compound; symmetry; case; functional; DMFT-calculated electronic gap of the paramagnet [eV]; ratio of the DMFT effective mass to the band mass; DMFT Sommerfeld coefficient per mole of formula units [mJ/(mol K²)]; largest long-time local moment (z component, paramagnetic DMFT) [μB]; largest DMFT instantaneous on-site magnetic moment (z component) [μB]
MnNbN; P4/nmm, tetragonal; double counting: following, bands: pbesol, kelvin: 600; PBEsol+DMFT at 600 K, paramagnetic; 0.0; 2.64; 29.2; 1.19; 2.23